First-principles data

| Formula | Functional | Remark | Result |
|---|---|---|---|
| Cmmm BiTi8O7(010) on P-4m2 AlInP2(100) [zincblende (110)] | r2SCAN+rVV10 | this method failed a lab check: work of separation | work per unit area to separate the interface into two free surfaces 0.981 J/m² |
| Fm-3m Pt(111) on Cmc21 Mg2PN3(100) | r2SCAN+rVV10 | this method failed a lab check: work of separation | work per unit area to separate the interface into two free surfaces 1.97 J/m² |
| CuAl (10-1) [C2/m]/W (110) [Im-3m], fit 2 | r2SCAN+rVV10 | - | work per unit area to separate the interface into two free surfaces 4.23 J/m²; minimum interfacial distance 2.55 Å; ΔΦ (CuAl relative to W) -0.544 eV |
| P4/n SrBr2(001) on F-43m InP(100) | r2SCAN+rVV10 with HSE06 band edges | - | valence-band offset (SrBr2 minus InP) -2.53 eV; conduction-band offset (SrBr2 minus InP) 1.59 eV |